Task: estimate the DFT (PBE) result for 4H-zinc(II) sulfide (biaxially strained by +1.6% in the (0001) plane).
Answer: strain component in the direction normal to (0001) -0.919 %

Q: What does DFT (PBEsol) give for BaMg4La (F-43m)?
A: The lattice parameter a is 8.928 Å, the density ρ is 3.486 g/cm³ and the mean nearest-neighbour (NN) spacing is 3.315 Å.

Q: What does r2SCAN meta-GGA give for PbAg2O2 (I41/amd)?
A: The average electron effective mass is 0.32 m0.

Task: estimate the PBEsol0 result for Sc2Ge2Te5 (P-3m1) (at 2 gigapascals).
Answer: theoretical band gap 1.46 eV

Task: estimate the HSE06 hybrid DFT result for Sc2AlN3 (P-3m1).
Answer: theoretical band gap 1.47 eV

Q: What does LAK give for Sn2SiGeO8 (Pmmn) (remark: doubtful: it includes the strain energy of another functional's geometry)?
A: The formation enthalpy is -2.10 eV atom⁻¹.

Task: estimate the DFT (PBE) result for AgSbTi2O6 (R3) (biaxially strained by -2.25% in the (0001) plane).
Answer: average electron effective mass 1.23 m0

Task: estimate the DFT (PBEsol) result for Sb4AlP2As3 (I-4m2) (fixed In4AlP2As3 cell).
Answer: DOS near E_F (about ±0.2 eV) 0.452 states/eV per atom

Q: What does r²SCAN+D3(BJ) give for Ga3PSb2 (Imm2)?
A: The volume is 25.3 A^3/atom.

Q: What does GW (G0W0@PBE) give for InGa5P3As3 (Cm) (biaxially strained by -1.5% in the (001) plane)?
A: The theoretical band gap is 1.44 eV.

Task: estimate the r2SCAN meta-GGA result for Mg2CoNb2O8 (C2/c).
Answer: largest local magnetic moment (spin contribution) 2.690 μB

Task: estimate the PET-OMat-S (machine-learned potential) result for MoSnTe4 (P3m1) (remark: doubtful: it includes the strain energy of another functional's geometry).
Answer: formation enthalpy 0.01 eV atom⁻¹